When a neutral S atom on Ge's site in (2×1) phase of H-covered Ge(001) (cell cross-section 1.28 nm² parallel to the surface) is calculated with HSE06-D3(BJ)//r2SCAN+rVV10 (remark: r2SCAN+rVV10 missed its lab check; its electronic state is in doubt), the E_seg (layer 9 → layer 1), with that site's H released as ½ H₂(g), negative if favorable is -1.39 eV.